At the r²SCAN+rVV10 shifted to the HSE06 gap level, W$_{2}$HfO$_{8}$ [P$\bar{3}$m1] shows a n(0) of 1.94, an electronic part of the relative permittivity (ε$_{el}$) of 3.77, an index of refraction n for 589 nm light of 1.98, a long-wavelength Δn of 0.043, a refractive-index anisotropy at 589 nm of 0.046 and an Abbe no. of 33.
According to r²SCAN shifted to the HSE06 gap, KCuF5 [Immm] has a n(0) of 2.19, an electronic part of the relative permittivity (ε$_{el}$) of 4.82, an index of refraction n for 589 nm light of 2.76, a long-wavelength Δn of 0.945, a refractive-index anisotropy at 589 nm of 1.956 and a direct absorption edge (α = 1 μm⁻¹) of 2.66 eV.
At the r²SCAN+rVV10 shifted to the HSE06 gap level, Er2PoS2 [Immm] shows a n(0) of 2.61, an electronic part of the relative permittivity (ε$_{el}$) of 6.81, an index of refraction n for 589 nm light of 2.95, a long-wavelength Δn of 0.375, a refractive-index anisotropy at 589 nm of 0.638 and a direct absorption edge (α = 1 μm⁻¹) of 2.45 eV.
According to r²SCAN+U+rVV10 shifted to the HSE06 gap, TlCoSbCl6 [P312] has a n(0) of 1.98, an electronic part of the relative permittivity (ε$_{el}$) of 3.92, an index of refraction n for 589 nm light of 2.05, a long-wavelength Δn of 0.030, a refractive-index anisotropy at 589 nm of 0.034 and an Abbe no. of 17.
At the r²SCAN shifted to the HSE06 gap level, La10Bi8O27 [P1] shows a n(0) of 2.12, an electronic part of the relative permittivity (ε$_{el}$) of 4.49, an index of refraction n for 589 nm light of 2.20, a long-wavelength Δn of 0.055, a refractive-index anisotropy at 589 nm of 0.071 and a direct absorption edge (α = 1 μm⁻¹) of 3.26 eV.
At the r²SCAN+rVV10 shifted to the HSE06 gap level, Al$_{2}$GaKBr$_{8}$ [R$\bar{3}$] shows a n(0) of 1.84, an electronic part of the relative permittivity (ε$_{el}$) of 3.38, an index of refraction n for 589 nm light of 1.88, a long-wavelength Δn of 0.009, a refractive-index anisotropy at 589 nm of 0.011 and an Abbe no. of 25.
At the r²SCAN shifted to the HSE06 gap level, B8 Cu1 O16 Tb2 [#14] shows a n(0) of 1.66, an electronic part of the relative permittivity (ε$_{el}$) of 2.76, an index of refraction n for 589 nm light of 1.67, a long-wavelength Δn of 0.074, a refractive-index anisotropy at 589 nm of 0.079 and an Abbe no. of 81.
According to r²SCAN shifted to the HSE06 gap, CuNiFe2Cr8S16 [R3m] has a n(0) of 3.76, an electronic part of the relative permittivity (ε$_{el}$) of 14.1, an index of refraction n for 589 nm light of 2.62, a long-wavelength Δn of 0.135, a refractive-index anisotropy at 589 nm of 0.167 and a direct absorption edge (α = 1 μm⁻¹) of 1.03 eV.
According to r²SCAN+U shifted to the HSE06 gap, SrMg14NiO16 [P4/mmm] has a n(0) of 1.72, an electronic part of the relative permittivity (ε$_{el}$) of 2.97, an index of refraction n for 589 nm light of 1.74, a long-wavelength Δn of 0.018, a refractive-index anisotropy at 589 nm of 0.021 and an Abbe no. of 58.
According to r²SCAN+U shifted to the HSE06 gap, AlGaCoO$_{4}$ [P4$_{1}$] has a n(0) of 1.89, an electronic part of the relative permittivity (ε$_{el}$) of 3.55, an index of refraction n for 589 nm light of 1.92, a long-wavelength Δn of 0.005, a refractive-index anisotropy at 589 nm of 0.007 and an Abbe no. of 38.
According to r²SCAN+rVV10 shifted to the HSE06 gap, C$_{7}$H$_{15}$B$_{10}$N [P$\bar{1}$] has a n(0) of 1.79, an electronic part of the relative permittivity (ε$_{el}$) of 3.20, an index of refraction n for 589 nm light of 1.82, a long-wavelength Δn of 0.177, a refractive-index anisotropy at 589 nm of 0.196 and an Abbe no. of 38.
According to r²SCAN+rVV10 shifted to the HSE06 gap, N$_{2}$H$_{8}$SnF$_{6}$ [P$\bar{3}$m1] has a n(0) of 1.46, an electronic part of the relative permittivity (ε$_{el}$) of 2.13, an index of refraction n for 589 nm light of 1.47, a long-wavelength Δn of 0.001, a refractive-index anisotropy at 589 nm of 0.001 and an Abbe no. of 94.
At the r²SCAN shifted to the HSE06 gap level, LiHF$_{2}$ [R$\bar{3}$m] shows a n(0) of 1.35, an electronic part of the relative permittivity (ε$_{el}$) of 1.83, an index of refraction n for 589 nm light of 1.36, a long-wavelength Δn of 0.090, a refractive-index anisotropy at 589 nm of 0.092 and an Abbe no. of 140. In the lab, it shows a refractive index of 1.408 (at 589 nm, greatest principal value).
At the r²SCAN+rVV10 shifted to the HSE06 gap level, C16H19FO [P21] shows a n(0) of 1.68, an electronic part of the relative permittivity (ε$_{el}$) of 2.83, an index of refraction n for 589 nm light of 1.71, a long-wavelength Δn of 0.121, a refractive-index anisotropy at 589 nm of 0.137 and an Abbe no. of 36.
According to r²SCAN+rVV10 shifted to the HSE06 gap, ordered Mg$_{0.75}$Zn$_{0.25}$Te [P$\bar{4}$3m] has a n(0) of 2.37, an electronic part of the relative permittivity (ε$_{el}$) of 5.60, an index of refraction n for 589 nm light of 2.53, an Abbe no. of 11, a direct absorption edge (α = 1 μm⁻¹) of 2.86 eV and a calculated absorption onset energy minus bandgap of 0.03 eV.
At the r²SCAN shifted to the HSE06 gap level, MnBaS$_{3}$ [C2/c] shows a n(0) of 3.11, an electronic part of the relative permittivity (ε$_{el}$) of 9.68, an index of refraction n for 589 nm light of 3.67, a long-wavelength Δn of 0.371, a refractive-index anisotropy at 589 nm of 0.878 and a direct absorption edge (α = 1 μm⁻¹) of 0.97 eV.